Calculated properties

1. orthorhombic In2ScSe4 in Imma, orthorhombic: DFT (PBEsol) formation energy -0.9 eV/atom
2. tetragonal Co2Fe2Ni3Pt in I4mm, tetragonal: DFT (PBEsol) formation energy -0.1 eV/atom
3. Mg2Sn2SbPAs2 in P1: hybrid DFT (HSE06) formation energy -0.3 eV/atom
4. orthorhombic Lu2SiZn3 in Fmmm, orthorhombic: DFT (PBEsol) formation energy -0.5 eV/atom
5. monoclinic C8H7AsO2 in P2_1, monoclinic: rVV10 formation energy -0.2 eV/atom
6. tetragonal Au4SbSn3 in I4/mmm, tetragonal: DFT (PBEsol) formation energy -0.1 eV/atom
7. rhombohedral Bi2S4Sr in R3m, rhombohedral, ordered, space group R3m, 10% unlike pairs: rev-vdW-DF2 formation energy -0.9 eV/atom
8. cubic CoPTi in F-43m, cubic: DFT-LDA formation energy -1.2 eV/atom
9. monoclinic ordered W0.5Mo0.5Se0.25Te1.75 in Cm, monoclinic: SOGGA (remark: doubtful: it includes the strain energy of another functional's geometry) formation energy -0.2 eV/atom
10. monoclinic Pt3S8Sn in C2/m, monoclinic: MACE-MPA-0 (machine-learned potential) (remark: doubtful: it includes the strain energy of another functional's geometry) formation energy -0.4 eV/atom
11. cubic Ru7Ta in Fm-3m, cubic: mBEEF formation energy 0.0 eV/atom
12. Pd6InGe in Fmmm: BEEF-vdW formation energy -0.3 eV/atom
13. AuIn4P2 in C2/m: hybrid DFT (HSE06) (remark: doubtful: it relaxed to a cell whose proportions differ from the given one's by over 8%) formation energy -0.1 eV/atom
14. tetragonal CoPt3Si4Sr2 in P-4m2, tetragonal: DFT (PBEsol) formation energy -0.8 eV/atom
15. cubic Co4PtW in F-43m, cubic: hybrid DFT (HSE06) (remark: doubtful) formation energy -0.1 eV/atom
16. hexagonal AlPdZn2 in P6_3/mmc, hexagonal: DFT (r2SCAN) formation energy -0.4 eV/atom